Calculated properties

Te (10-10) on AgScO2 (01-12) by r2SCAN+rVV10 → interfacial work of separation 0.39 J/m^2, minimum distance across the interface d_min 2.82 Å, interface dipole Δ 0.05 eV
InAs (100) with a GaSb (100) overlayer, fit 3 by r2SCAN+rVV10 (remark: this method missed its lab check) → CBO (GaSb − InAs) 0.87 eV; vs expt.: the interface of InAs with GaSb: conduction band offset 0.88 eV (GaSb's edge is the higher, 300 K)
Pt2Si (101) on WN (10-10) by r2SCAN+rVV10 → interfacial work of separation 1.31 J/m^2, minimum distance across the interface d_min 2.15 Å, Φ(Pt2Si) − Φ(WN) -0.11 eV
Pnma YScO3(001) on P63/mmc Co(10-11), which rearranged by r2SCAN+rVV10 (remark: an idealized interface; this method failed its lab check) → inverse interface capacitance (electronic response only) -0.4 m²/F, frozen-ion interfacial contribution to the equivalent oxide thickness -0.1 Å